Simulation summary

rMS-RPBEl predicts that Cu2AuAg5 (I4/mmm) has a computed VBM–CBM gap of 0.00 eV.
hybrid DFT (HSE06) predicts that YInSe3 (Pnma) has a computed VBM–CBM gap of 1.71 eV.
r2SCAN-L gives GaPtMgCaO6 (R3) a computed VBM–CBM gap of 0.00 eV.
hybrid DFT (HSE06) predicts that AgCl (P63mc) has a computed VBM–CBM gap of 2.77 eV. Experimentally, AgCl (Fm-3m) has a band gap of 3.3 eV (approximate).